Computed values

Crystal & Symmetry & System & Functional & Remark & Result \\
\hline
a 5-layer stack of MoS2 in AbA BcB AbA BcB CbC stacking & - & sites lettered from the bottom, anions in capitals & r2SCAN+rVV10 & not checked against measurements & Γ-point valence band edge referenced to the upper vacuum level -5.539 eV; layer 1 contribution to the VBM (layers counted from the bottom) 6 %; layer 2 contribution to the VBM (layers counted from the bottom) 27 %; layer 3 contribution to the VBM (layers counted from the bottom) 35 %; layer 4 contribution to the VBM (layers counted from the bottom) 26 %; layer 5 contribution to the VBM (layers counted from the bottom) 6 % \\
W & - & Co_W center & PBEsol & - & solute local moment 1.5 μB; defect-induced magnetic moment change ΔM 2.1 μB \\
pristine Cu(111) & - & Ge atom (bonded to 3 Cu of the surface) of reacted GeCl2 (split into Ge (on Cu) and 2 × Cl (on Cu)), coverage 1.14 × 10¹⁴ cm⁻² & RPBE ΔSCF on r2SCAN+rVV10 geometries & not checked against measurements; a 3p hole stands in for the 3d one; other products may be lower & Ge 3d5/2 binding energy shift relative to Ge bonded to 2 Cl in gas-phase GeCl2, with the work function of the adsorbate-free surface added -5.27 eV \\
reaction MoF2Cl⁺(g) → MoFCl⁺(g) + F(g) & - & - & ωB97M-V//ωB97X-D3(BJ) & not checked against measurements & ΔE of dissociation at 0 K 4.80 eV \\
beta-Ga2O3 & - & vacancy on the O sublattice, 3-fold O site (2 tetrahedral Ga neighbors), q = +2, without phonon–carrier scattering, n_def = 1e20 cm⁻³, isotropic average & PBEsol (partly with r2SCAN force constants) + T-matrix and Boltzmann transport & the same calculation in r2SCAN missed its lab check on dopants that give free carriers; the defect's scattering is probably a little low; a lower structure may have been missed; this charge state may not be the stable one & lattice thermal conductivity (LTC) at T = 200 K 18.3 W/(m K); lattice thermal conductivity (LTC) at T = 400 K 9.68 W/(m K); lattice thermal conductivity (LTC) at T = 600 K 6.73 W/(m K) \\
Li2AgSn & F-43m & r2SCAN structure & PBEsol + Boltzmann transport with a constant mean free path & the same calculation in r2SCAN missed its lab check & 295 K ordinary Hall coeff. (low field, − for electrons, + for holes) 2.36 ×10⁻¹⁰ m³/C \\
SiHF2(ads) → SiF2(ads) + H(ads) on Si-terminated NbSi2(10-12) & - & - & rev-vdW-DF2 & this method missed its lab check & activation barrier relative to the adsorbed reactant 0.31 eV \\
substitutional I at the Ru site 2.1 Å below the Al/Ru-terminated RuAl(110) surface & - & - & rev-vdW-DF2 & this method missed its lab check on pure metals & substitution energy of I for Ru (I referenced to gas-phase HI minus ½ H2, Ru to solid Ru) 2.87 eV; segregation energy relative to the equivalent site 4.2 Å below the surface (negative if this site is favored) -0.80 eV \\
Ga/Ta co-substituted Pca2₁ ZrO2 (Ga on 6.25% of cation sites, Ta on 6.25% of cation sites) & - & zero pressure, single Zr28Ga2Ta2O64 SQS realization, lowest switching path found with all atoms free to move independently, 32 f.u. & PBEsol & not checked against measurements & polarisation switching barrier 20.7 meV per formula unit \\
removal of one oxygen atom from an isolated RuO2Br2 molecule to leave RuOBr2 & - & - & B2GP-PLYP-D3(BJ)//ωB97X-D3(BJ) & not checked against measurements; a ground state's spin is unsure & bond dissociation energy (BDE) at 0 K 4.30 eV \\
AlI2 + Br⁻ channel of DEA to gaseous AlBrI2 & - & - & PBE0-D3(BJ)//ωB97X-D3(BJ) & not checked against measurements & 0 K thermochemical threshold energy 0.76 eV \\
amorphous Al2O3 surface at a coverage of 7.2 OH per nm² & - & surface O atom (bonded to H and 2 Al, and to Hf of the adsorbate; donating an H bond to O; 1.4 Å below the adsorbate-free surface's top heavy atom) beside intact adsorbed HfF4, coverage 0.90 × 10¹⁴ cm⁻² & PBEsol ΔSCF on r2SCAN+rVV10 geometries & its lab check passed, but had no case like this; one small patch, and a learned potential made the glass; the surface is metastable, as it has a lower form; a bond of the surface opens & O 1s binding energy (referenced to the vacuum level of the adsorbate-free surface, calibrated to one measured line) 537.28 eV; ΔE_B(O 1s) relative to the substrate line 1.24 eV \\
diamond cubic Si & Fd-3m & vacancy of Si next to interstitial F, charge -1, spin 1, about C3v symmetry, nucleus: Si with 3 Si at 2.33 to 2.36 Å, with the most spin, mean of 3 alike & DD-PBE0 on HSE06 geometries & the isotropic part lacks core polarization & isotropic hyperfine interaction with the ²⁹Si nucleus -213 MHz; silicon-29 dipolar hyperfine coupling constant (A∥ − A_iso)/2 -17.6 MHz \\
a 2-atom Ti cluster on Mo(110) & - & lowest form found, unreacted with the surface & PBEsol & the same calculation in r2SCAN+rVV10 missed its lab check & per-atom dissociation energy of the supported cluster into isolated adatoms 0.20 eV; reaction energy for cluster(N) → cluster(N−1) + isolated adatom, all adsorbed 0.39 eV; formation energy per atom relative to the bulk metal -0.02 eV; E_bind per atom, free-atom reference (positive = stable) 5.84 eV \\
amorphous phase of In-Ga-Zn-O with 5:1:3 cation stoichiometry & - & O atom (neighbours Zn at 2.01 Å (which has 4 O), In at 2.11 Å (5 O), In at 2.17 Å (7 O), In at 2.30 Å (6 O); 2.51 Å from the defect) at an O vacancy (charge +2; the missing O was bonded to 2 In and 1 Zn; nearest metals Zn at 2.0 Å, In at 2.4 Å, In at 2.5 Å, In at 3.4 Å and In at 3.5 Å) & HSE06 on r2SCAN geometries & such values missed their lab check; a learned potential made the glass; the sign means little, as η is near 1 & nuclear quadrupole coupling constant C_Q of ¹⁷O 2.32 MHz; η_Q 0.99 \\
CuCl + AlI3 → CuI + AlClI2 (gas-phase ligand exchange) & - & - & PW6B95-D3(BJ)//ωB97X-D3(BJ) & not checked against measurements & 298 K reaction enthalpy -53.2 kJ mol⁻¹ \\
coincidence interface of Cu(111) with two sheets of 2H-MoS2 & - & 19:12 coincidence cell, rotation angle 6.6°, MoS2 strained by -0.2% and -0.2% & r2SCAN+rVV10 & an idealized interface & lowest formation energy of an interfacial Cu vacancy (against bulk Cu) 0.37 eV; lowest formation energy of an interfacial Cu interstitial (against bulk Cu) 1.56 eV \\
wurtzite AlN & P63mc & interstitial Al, in its lowest form at each charge & HSE06 & not checked against measurements & (+1/0) charge transition level above the VBM at -1.5% hydrostatic volume change 5.061 eV; (+1/0) charge transition level above the VBM at +1.5% hydrostatic volume change 4.990 eV; thermodynamic transition level ε(+1/0) relative to the valence band maximum under -2% biaxial strain in the (001) plane 5.130 eV; thermodynamic transition level ε(+1/0) relative to the valence band maximum under +2% biaxial strain in the (001) plane 4.888 eV; ε(+1/0) − E_VBM for the lowest-energy orientation under [100] uniaxial stress at -1% strain 5.060 eV; ε(+1/0) − E_VBM for the lowest-energy orientation under [100] uniaxial stress at +1% strain 5.019 eV \\
amorphous In-Zn mixed oxide with a molar In-to-Zn ratio of 1:1 & - & Zn atom (with a share of the trapped electrons; neighbours O at 1.82, 1.87 and 1.90 Å; nearest metal Zn at 2.89 Å; 3.33 Å from the defect) at an O vacancy (charge 0; the missing O was bonded to 3 In and 1 Zn; nearest metals Zn at 1.8 Å, In at 2.0 Å, In at 2.5 Å, In at 2.7 Å and Zn at 2.8 Å) & LAK on r2SCAN geometries & such values missed their lab check; a learned potential made the glass & ⁶⁷Zn NQCC (C_Q) 55.8 MHz; η_Q 0.45 \\
a 5-atom Ru cluster on TiN(111), with a full layer of NH in the places of the next N & - & - & r2SCAN+rVV10 & an idealized termination; this method missed its lab check; reactions weren't searched for, so a lower one may exist & energy of a surface-bond-breaking form relative to the ground-state intact form -1.88 eV \\
In2O3 with an amorphous structure & - & In atom (bonded to 6 O; 2.90 Å from the defect) (the lower in coupling of 2 such) at interstitial H (charge -1; as a hydroxyl; nearest metals In at 2.9 Å, In at 2.9 Å, In at 2.9 Å, In at 3.0 Å and In at 3.0 Å) & r²SCAN & such values missed their lab check, which had only other elements; a learned potential made the glass; it may ionize in a larger cell; metals trap two of the electrons, and in HSE06 such forms are almost never as stable as charge +1; includes a lasting rearrangement of the glass & ¹¹⁵In quadrupolar coupling constant C_Q -194 MHz; η_Q 0.34 \\
bare Ru(0001) surface & - & reaction AlMe3 → C3H8Al* + H* (by C-H scission; AlMe3 = trimethylaluminium) at a full inhibitor layer of acetic acid (bound by AcOH → C2H3O2* + ½ H2; 7.6 per nm²), surface cell area 1.57 nm² & optB88-vdW//r2SCAN+rVV10 & not checked against measurements; from a constrained structure, not a true saddle; the inhibitors move aside, over an unknown barrier & ΔE‡ relative to the separated reactants 2.55 eV; E_TS − E_IS, with the adsorbed state as initial state (IS) 3.32 eV; change in transition-state energy due to the inhibitor (inhibited − uninhibited, most favorable site on each) 3.65 eV \\
H-adsorbed Rh(111) (θ = 12.1 H/nm², initially adsorbate-free surface) & - & reaction H(g) → H(surface), 0.75 nm² supercell & rev-vdW-DF2//r2SCAN+rVV10 & r2SCAN+rVV10 missed its lab check; its electronic state is in doubt; r2SCAN+rVV10's magnetism here may be an artefact & mean ΔE_rxn from zero up to this coverage -2.92 eV \\
gas-phase reaction Ir(SiH3)(CO)2⁻ → Ir(SiH3)(CO)⁻ + CO & - & - & ωB97M-V//ωB97X-D3(BJ) & not checked against measurements; includes a large, rough spin-orbit shift & ΔE of dissociation at 0 K 1.59 eV \\
zircon (ZrSiO4) & - & v_Zr center, charge +1, spin 1/2, about C1 symmetry, nucleus: O with 1 Si at 1.70 Å and 1 Zr at 2.38 Å, with the most spin & HSE06 & the state is in doubt & isotropic part of the ¹⁷O hyperfine tensor -40.6 MHz; A_dip(¹⁷O) (A∥ = A_iso + 2A_dip) -131 MHz; ¹⁷O quadrupole coupling constant -14.9 MHz; quadrupolar asymmetry parameter η_Q 0.34; Voronoi spin population of the atom 0.891 electrons; s-orbital spin population in the atom's PAW sphere 0.012 electrons \\
free-standing HfO2 slab (parent phase: polar orthorhombic Pca21, orientation: (111), cation layers: 5) & - & polar axis: c, biaxial strain: +3%, adsorbates per 48 Å² cell: 1 OH⁻ (positive face) + 1 H⁺ (negative face) & r2SCAN+rVV10 & not checked against measurements; sensitive to the arrangement of H & difference in vacuum energy level, positively poled face minus negatively poled face 0.87 eV; ΔIP vs. bare film (bulk VBM reference, mean of both surfaces) -0.47 eV \\
gas-phase ligand-exchange intermediate (reactants MoOF4 + AlH3, products MoH(O)F3 + AlH2F) & - & singlet spin state, old bonds retained alongside the new & ωB97X-V & - & d(Mo–F) for the bond broken by the reaction 2.28 Å; Mayer bond index of the Mo-F bond that the reaction cleaves 0.23; d(Al–H) for the bond broken by the reaction 1.90 Å; Mayer bond index of the Al-H bond that the reaction cleaves 0.24; Mo–H separation for the bond created by the reaction 1.80 Å; Mayer bond order for the molybdenum–hydrogen bond established in the course of the reaction 0.68 \\
Langmuir–Hinshelwood step Al(CH3CH(CH2)CH3)* + H* → Al* + CH3CH(CH3)CH3* on CoAl(110) (Al/Co termination) & - & - & r2SCAN+rVV10//rev-vdW-DF2 & the same calculation in rev-vdW-DF2 missed its lab check; the slab's lower magnetic state isn't used & activation energy relative to the separately adsorbed reactants 1.97 eV \\
Si-terminated (111) surface of fluorite NiSi2 after random deposition of 8.0 C atoms/nm² and annealing & - & sample mean, N = 2, first interlayer spacing as cut 0.78 Å to the next (Ni) layer, 151 Å² per surface cell & r²SCAN & not checked against measurements & k∥-conserving fraction of electron reflection 0.56; interband reflection fraction for electrons 0.38 \\
β-Si3N4 & #176 & Y_Si center, lowest-energy configuration for each charge state & HSE06 & the supercell may bias an open shell's anisotropy; not checked against measurements & (0/-1) charge transition level above the VBM at -1.5% hydrostatic volume change 0.649 eV; (0/-1) charge transition level above the VBM at +1.5% hydrostatic volume change 0.644 eV; thermodynamic transition level ε(0/-1) relative to the valence band maximum under +2% biaxial strain in the (001) plane 0.766 eV; ε(0/-1) − E_VBM for the lowest-energy orientation under [100] uniaxial stress at -1% strain 0.640 eV; ε(0/-1) − E_VBM for the lowest-energy orientation under [100] uniaxial stress at +1% strain 0.678 eV \\
Mo3B2 & #127 & orientation-averaged, single crystal, diffuse surface scattering (p = 0) & r2SCAN + spin-orbit coupling + a Boltzmann size-effect model & not checked against measurements; its bulk resistivity comes from a calculation that missed its lab check & resistivity of a 5 nm wide square wire at 295 K 40.3 μΩ-cm; resistivity of a 10 nm wide square wire at 295 K 30.9 μΩ-cm; resistivity of a 20 nm wide square wire at 295 K 26.3 μΩ-cm; resistivity of a 50 nm wide square wire at 295 K 23.7 μΩ-cm \\
single gas-phase pair of neutral Li and Sb atoms & - & lowest-lying state found, measured from the free-atom dissociation limit & scalar-relativistic MP2 & not checked against measurements & E_int at R = 0.8 Å 83.45 eV; E_int at R = 0.9 Å 53.05 eV; E_int at R = 1 Å 34.69 eV; E_int at R = 1.1 Å 23.36 eV; E_int at R = 1.2 Å 16.17 eV; E_int at R = 1.3 Å 11.44 eV \\